Calculated properties

Calculations on the N–Mg complex (NO–MgAl) in θ-Al₂O₃ [C2/m, #12] (charge +1, at a 3-fold site of O, C1 symmetry, atom: the defect's N, with 1 O and 2 Al as neighbours) with DFT-r2SCAN yield an on-site force constant along the stiffest axis (all other atoms fixed) of 33.5 eV/Å², an on-site force constant along the intermediate principal axis (all other atoms fixed) of 20.6 eV/Å² and a self-force constant along the softest principal axis with the rest of the lattice frozen of 7.78 eV/Å². With DFT-r2SCAN, we obtain for the F–Al complex (FO–AlSi) in tetragonal HfSiO₄ [I4₁/amd, #141] (charge 0, Cs symmetry, atom: the defect's F, with 1 Al, 2 Hf and 2 O as neighbours) an on-site force constant along the stiffest axis (all other atoms fixed) of 23.1 eV/Å², an on-site force constant along the intermediate principal axis (all other atoms fixed) of 6.21 eV/Å² and a self-force constant along the softest principal axis with the rest of the lattice frozen of 2.83 eV/Å². With DFT-r2SCAN, we obtain for the S–C complex (SN–CN) in zinc-blende BN (charge 0, Cs symmetry, atom: the defect's C, with 4 B as neighbours) an on-site force constant along the stiffest axis (all other atoms fixed) of 47.2 eV/Å², an on-site force constant along the intermediate principal axis (all other atoms fixed) of 44.4 eV/Å² and a self-force constant along the softest principal axis with the rest of the lattice frozen of 43.7 eV/Å². With DFT-r2SCAN, we obtain for the Si–C complex (SiZr–CO) in monoclinic ZrO₂ [P2₁/c, #14] (charge +3, at a 3-fold site of O, C1 symmetry, atom: the defect's C, with 2 O, 1 Si and 1 Zr as neighbours) an on-site force constant along the stiffest axis (all other atoms fixed) of 49.1 eV/Å², an on-site force constant along the intermediate principal axis (all other atoms fixed) of 36.8 eV/Å² and a self-force constant along the softest principal axis with the rest of the lattice frozen of 14.2 eV/Å². With DFT-r2SCAN, we obtain for F on O's site next to interstitial H in α-quartz GeO2 [P3121] (charge 0, C1 symmetry, atom: the defect's F, with 1 Ge and 1 H as neighbours) an on-site force constant along the stiffest axis (all other atoms fixed) of 25.7 eV/Å², an on-site force constant along the intermediate principal axis (all other atoms fixed) of 5.15 eV/Å² and a self-force constant along the softest principal axis with the rest of the lattice frozen of 1.88 eV/Å². Calculations on the Cu–Si complex (Cuᵢ–Si_Hf) in baddeleyite-type HfO₂ (charge 0, C1 symmetry, atom: the defect's Si, with 3 O and 1 Cu as neighbours) with DFT-r2SCAN yield an on-site force constant along the stiffest axis (all other atoms fixed) of 42.6 eV/Å², an on-site force constant along the intermediate principal axis (all other atoms fixed) of 32.3 eV/Å² and a self-force constant along the softest principal axis with the rest of the lattice frozen of 28.7 eV/Å². With DFT-r2SCAN, we obtain for B on Al's site next to Si on Al's site in wurtzite AlN [P63mc] (charge +1, C1 symmetry, atom: the defect's B, with 3 N as neighbours) an on-site force constant along the stiffest axis (all other atoms fixed) of 24.6 eV/Å², an on-site force constant along the intermediate principal axis (all other atoms fixed) of 24.4 eV/Å² and a self-force constant along the softest principal axis with the rest of the lattice frozen of 11.5 eV/Å². Calculations on the vacancy–P complex (VN–PN) in GaN (gallium nitride) (charge 0, Cs symmetry, atom: the defect's P, with 4 Ga as neighbours) with DFT-r2SCAN yield an on-site force constant along the stiffest axis (all other atoms fixed) of 21.1 eV/Å², an on-site force constant along the intermediate principal axis (all other atoms fixed) of 19.4 eV/Å² and a self-force constant along the softest principal axis with the rest of the lattice frozen of 19.2 eV/Å². Calculations on P on Si's site next to Ti on Si's site in 4H-SiC [P63mc] (4H polytype, charge 0, C1 symmetry, atom: the defect's P, with 4 C as neighbours) with DFT-r2SCAN yield an on-site force constant along the stiffest axis (all other atoms fixed) of 32.8 eV/Å², an on-site force constant along the intermediate principal axis (all other atoms fixed) of 28.9 eV/Å² and a self-force constant along the softest principal axis with the rest of the lattice frozen of 28.3 eV/Å².